{"formula": "OsGaSrO5", "sg": "C2/c, No. 15", "xc": "r²SCAN", "largest atom-resolved magnetic moment [μ_B]": 1.17, "Js [T]": 0.00, "E(lowest non-FM order) − E(FM) [meV per magnetic atom]": -223.1}
{"formula": "SnNi2Hf2", "sg": "P3m1, No. 156", "xc": "r²SCAN", "cell volume per atom [Å³/atom]": 18}
{"formula": "AuP", "sg": "I4/mmm", "xc": "HSE", "calculated Eg [eV]": 0.6}
{"formula": "Ga2Ru3W", "sg": "C2/m, No. 12", "case": "no spin", "xc": "r²SCAN", "cell volume per atom [Å³/atom]": 14}
{"formula": "strontium oxide", "sg": "P6_3/mmc, No. 194", "xc": "DD-r2SCANH with spin-orbit coupling", "bandgap difference (lowest direct − fundamental, DD-r2SCANH) [eV]": 0.16}
{"formula": "Tl8Co3Cl14", "sg": "Ima2", "xc": "r2SCAN+U+rVV10", "net spin moment [μB/atom]": 0.0}
{"formula": "HgPrTlTe3", "sg": "Cmcm, No. 63", "xc": "HSE", "remark": "4f levels left out", "calculated minimum direct band gap [eV]": 1.74}
{"formula": "AlReGe", "sg": "P4/mmm, No. 123", "xc": "r²SCAN", "heat of formation [eV/atom]": -0.2}
{"formula": "CdNa2O2", "sg": "Pnma, No. 62", "xc": "r²SCAN", "net spin moment [μB/atom]": 0.0}
{"formula": "CoNi2Te2", "sg": "C2, No. 5", "xc": "r²SCAN", "cell volume per atom [Å³/atom]": 18}
{"formula": "EuNaO2", "sg": "I4_1/amd, No. 141", "xc": "r²SCAN", "net spin moment [μB/atom]": 1.5}
{"formula": "Hf2LaRbO6", "sg": "Pmc2_1, No. 26", "xc": "r²SCAN", "net spin moment [μB/atom]": 0.0}